First-principles data

compound & space group & case & method & remark & highest optical phonon frequency at Γ [cm^-1] \\
\hline
silver plumbite (Ag2PbO2) & C2/c & +2.4% biaxial strain in the (010) plane & r2SCAN & without LO-TO splitting & 469 \\
Tl2ThSnS4 & P2/m & - & r2SCAN & without LO-TO splitting & 287 \\
SrPt2Hg3 & P6/mmm & - & HSE06 & without LO-TO splitting & 163 \\
Ti2Ni2GeSi & R3m & - & HSE06 & without LO-TO splitting & 363 \\
intermetallic La2PtAl3 & R-3m & at 2 GPa & HSE06 & without LO-TO splitting & 318 \\
Mg2HgZn3Te6 & P3m1 & - & r2SCAN & without LO-TO splitting & 286 \\
NiSiO3 & R-3 & on the lattice of NiGeO3 & r2SCAN & without LO-TO splitting & 711 \\
barium cadmium gold germanide (Ba2Cd3AuGe4) & C222 & - & PET-MAD-S 1.6 (machine-learned potential) & without LO-TO splitting & 203 \\
rubidium yttrium indium sulfide (RbY2InS4) & P-6m2 & -2% biaxial strain in the (11-20) plane & PBEsol & without LO-TO splitting & 309 \\
calcium thorium fluoride (CaThF6) & Fm-3m & - & HISS & without LO-TO splitting & 578 \\
ordered ZrS0.5Se0.5Te & P3m1 & -3% biaxial strain in the (0001) plane & r2SCAN+rVV10 & without LO-TO splitting & 312 \\
HfZr2Cu & P4/mmm & +0.8% biaxial strain in the (001) plane & PET-OMat-S (machine-learned potential) & without LO-TO splitting & 175 \\